Computed values

Mn4BiCa3O12 in #6
functional: r2SCAN+U
net magnetization: 0.65 μ_B/atom

Li2CoPO4F in #62
functional: r2SCAN+U
antiferromagnetic ordering temperature: 14 K
mean-field estimate of the ordering temperature: 20 K
Curie–Weiss temperature: -19 K
bandwidth of the spin-wave dispersion: 3.8 meV
largest spin-wave velocity: 1.8 km s⁻¹
lowest spin-wave speed c_min: 1.4 km s⁻¹